Calculated properties

[r²SCAN] Y4AlS3 [Cmmm], neutral Al vacancy, 32-atom cell: electronic density of states near the Fermi level (within about 0.4 eV) = 0.391 states/eV per atom
[r²SCAN] Zr₄N₅ [C2/m], neutral vacancy on the Zr sublattice (V_Zr) (site 1 of 2), supercell of 27 atoms: electronic density of states near the Fermi level (within about 0.4 eV) = 0.355 states/eV per atom
[HSE] Sc₃VRu₄ [P4/mmm], La incorporated on the Sc sublattice (La_Sc) (14-fold site), 1/12 substitution: electronic density of states near the Fermi level (within about 0.4 eV) = 0.329 states/eV per atom
[HSEsol] Hf₈Co₄SnSb₃ [Cm]: electronic density of states near the Fermi level (within about 0.4 eV) = 0.461 states/eV per atom
[OFR2] TiPtAl [P6₃/mmc], neutral antisite Al on the Ti sublattice (Al_Ti), supercell of 36 atoms: electronic density of states near the Fermi level (within about 0.4 eV) = 0.699 states/eV per atom
[DFT-LDA] La₄AsTe₃ [I4/mmm], Cl incorporated on the Te sublattice (Cl_Te) (site 1 of 2), Cl doping level: 16.7%: electronic density of states near the Fermi level (within about 0.4 eV) = 0.692 states/eV per atom
[r²SCAN] Ti₃O₄ [I4/mmm], S incorporated on the O sublattice (S_O) (4-fold site), 1/20 substitution: electronic density of states near the Fermi level (within about 0.4 eV) = 0.400 states/eV per atom
[rev-vdW-DF2] trivanadium tetrasulfide [P6₃/m], F incorporated on the S sublattice (F_S) (6-fold site), 1/16 substitution: electronic density of states near the Fermi level (within about 0.4 eV) = 0.583 states/eV per atom
[r²SCAN] CaYSc2Se4 [P2/m], Zr substituting for Ca, 1 in 4: electronic density of states near the Fermi level (within about 0.4 eV) = 0.506 states/eV per atom
[mBEEF] Zr₄PtSi [P4/mcc]: electronic density of states near the Fermi level (within about 0.4 eV) = 0.992 states/eV per atom
[GAM] TiSn₂PtSe₈ [P1], neutral Se interstitial (Seᵢ), supercell of 24 atoms: electronic density of states near the Fermi level (within about 0.4 eV) = 0.292 states/eV per atom
[r²SCAN] Ti₄TaV₃C₄ [R3m]: electronic density of states near the Fermi level (within about 0.4 eV) = 0.749 states/eV per atom
[HSE] Ru₃NiAl₆ [Amm2], neutral vacancy on the Ru sublattice (V_Ru) (next to 9 Al, 4 Ni and 1 Ru), supercell of 30 atoms: electronic density of states near the Fermi level (within about 0.4 eV) = 0.206 states/eV per atom
[r2SCAN+rVV10] TiIrGe [P6₃/mmc], Zr incorporated on the Ti sublattice (Zr_Ti), 1/12 substitution: electronic density of states near the Fermi level (within about 0.4 eV) = 0.574 states/eV per atom
[HSE] Lu5Sn3O [Fmmm]: electronic density of states near the Fermi level (within about 0.4 eV) = 0.469 states/eV per atom
[r²SCAN] Ca₂RuIr₃Si₄ [P-4m2]: electronic density of states near the Fermi level (within about 0.4 eV) = 0.431 states/eV per atom
[GGA-PBEsol] HfTa₅N₆ [P-3m1], P incorporated on the N sublattice (P_N) (site 3 of 3), 1/24 substitution: electronic density of states near the Fermi level (within about 0.4 eV) = 0.313 states/eV per atom
[r²SCAN] Nb3S4 [P63/m], Ti substituting for Nb, 1 in 12: electronic density of states near the Fermi level (within about 0.4 eV) = 0.375 states/eV per atom
[HSE] La3TiBi5 [P63/mcm], Ca substituting for La, 1 in 12: electronic density of states near the Fermi level (within about 0.4 eV) = 0.273 states/eV per atom
[HSE] Mn₃Ga₄ [R-3m], neutral vacancy on the Mn sublattice (V_Mn) (14-fold site), supercell of 28 atoms: electronic density of states near the Fermi level (within about 0.4 eV) = 0.319 states/eV per atom, spin polarisation near the Fermi level = -21.23 %, total magnetization of the cell = 38 μB, largest local magnetic moment (spin contribution) = 3.699 μB
[HSEsol] Pt₂CuAl [P4/mmm], Ta incorporated on the Al sublattice (Ta_Al), 1/8 substitution: electronic density of states near the Fermi level (within about 0.4 eV) = 0.191 states/eV per atom
[r²SCAN] Sc2SeS [P63/mmc], Br substituting for Se, 1 in 8: electronic density of states near the Fermi level (within about 0.4 eV) = 0.422 states/eV per atom
[r2SCAN+SOC] Sr₂InSn [Fm-3m], neutral vacancy on the Sn sublattice (V_Sn), supercell of 32 atoms: electronic density of states near the Fermi level (within about 0.4 eV) = 0.577 states/eV per atom
[r2SCAN+rVV10] HfNiSi2 [P4/nmm], Au substituting for Ni, 1 in 8: electronic density of states near the Fermi level (within about 0.4 eV) = 0.569 states/eV per atom